Simulation summary

[a mean-field microkinetic model on rev-vdW-DF2 (worse than guessing on published processes)] thermal ALD of CoSi2 on Co/Si-terminated CoSi2(110) from CoCp(CO)2, then SiHCl3, then H2, doses: 10 Pa for 2 s then 100 Pa for 10 s then 100 Pa for 10 s, with 5 s purges (remark: this model missed its lab check; the precursor already loosens a ligand as it lands; the model has no sink for the precursor's carbon, so any that stays limits growth; self-limited growth, off the film's composition, with solid C favoured; not yet steady): net areal density of Co atoms added per cycle at 300 °C = 1.8 atoms/nm², net areal density of Si atoms added per cycle at 300 °C = 0.012 atoms/nm²
[a mean-field microkinetic model on RPBE//rev-vdW-DF2 (worse than guessing on published processes)] Co(acac)2-based thermal ALD of cobalt on cobalt (0001) with SiH(CH₃)₃ as the reactant gas, doses: 10 Pa for 2 s then 100 Pa for 10 s, with 5 s purges, acac: acetylacetonate (remark: this model missed its lab check; the model has no sink for the precursor's carbon, so any that stays limits growth; saturation is unsure, as dense layers rebuild the surface; no growth of Co, with solid C favoured; that may be false, as this functional puts deposition too far uphill): net areal density of Co atoms added per cycle at 100 °C = 0.00 atoms/nm², net areal density of Co atoms added per cycle at 200 °C = 0.00 atoms/nm², net areal density of Co atoms added per cycle at 300 °C = 0.00 atoms/nm², net areal density of Co atoms added per cycle at 400 °C = 0.00 atoms/nm²
[a mean-field microkinetic model on r²SCAN+rVV10//rev-vdW-DF2 (worse than guessing on published processes)] CoSi thermal ALD (Co(iPrNC(Me)NiPr)2 pulse, then SiH₃CH₃ pulse) on the Co/Si-terminated (100) face of CoSi, doses: 10 Pa for 2 s then 100 Pa for 10 s, with 5 s purges, iPr-amd: N,N'-diisopropylacetamidinate (remark: this model missed its lab check; growth from the precursor alone may be false; the precursor already loosens a ligand as it lands; the model has no sink for the precursor's carbon, so any that stays limits growth; the precursor may be bound too weakly, as this method favours another spin; the slab's lower magnetic state isn't used; no growth of CoSi, with solid SiC favoured; that may be false, as this functional puts deposition too far uphill): net areal density of Co atoms added per cycle at 300 °C = 0.00 atoms/nm², net areal density of Si atoms added per cycle at 300 °C = 0.00 atoms/nm²